Computed values

We ran PET-MAD-S 1.6 (machine-learned potential) on ordered Sc₀.₂₅Al₀.₇₅N [No. 215] (at 4 GPa) and found that its cell volume per atom is 11 Å3/atom. When AuPdIn8 [C222] is calculated with PBEsol (remark: without LO-TO splitting), the highest phonon wavenumber at q = 0 (without LO–TO splitting) is 159 cm^-1. When ordered Cs₀.₇₅Rb₀.₂₅Cl [No. 65] (Cmmm order with 42% unlike pairs) is calculated with PET-OMat-S (machine-learned potential), the energy relative to the Cmmm ordering with 33% unlike pairs is 0.686 meV atom⁻¹. We ran r2SCAN on Sn₄ZnMgO₁₀ [No. 38] (+1% biaxial strain in the (001) plane) and found that its longest Zn bond length in the first coordination shell is 2.357 angstrom and its strain along the (001) plane normal is -0.763 %.